hybrid DFT (HSE06) predicts that the (11-20) surface of ZrCo2P2 in P-3m1 (5.4 Å film) (remark: doubtful: it includes the strain energy of another functional's geometry) has a γ_surf of 2.0 J m⁻².